Computed values

At the PBEsol+U+V (U and V by linear response) level, Mo16Mg8O31N (P1) (element: Mo) shows a band gap by PBEsol+U+V of 1.76 eV.